Simulation summary

H:Si(111) surface, reaction SnCl4(g) + H* → SnCl3* + HCl(g) (exchange with a surface group; the two bonds swap partners) at a surface Si atom, slab area 1.15 nm² per cell by r²SCAN+rVV10 -> ZPE(adsorbed pre-reaction complex) − ZPE(separated reactants) 0.00 eV